r²SCAN+D3(BJ) predicts that neutral antisite vanadium on the Te sublattice in VPt₂Se₄Te₂ in C2/m (supercell of 27 atoms) has a N(E) within ~0.4 eV of EF of 0.396 states/eV per atom, a near-EF spin polarization of 47.27 %, a total magnetic moment per cell of 7.29 μB and a maximum local spin moment of 2.059 μB.